Computed values

We ran GGA-PBEsol on the (110) surface of Hf6Al2CN in C2/m (6.3 Å film) and found that its surface energy is 2.5 J/m^2.

When the (001) surface of NiIrGe in P4/nmm (18.3 Å film) is calculated with GGA-PBE (remark: doubtful: it includes the strain energy of another functional's geometry), the surface energy is 1.5 J/m^2.